Computed values

Task: estimate the PBEsol+SOC result for Ta₂V₃Mn (R3̄m, #166).
Answer: density of states within about 0.2 eV of the Fermi level 0.495 states/eV per atom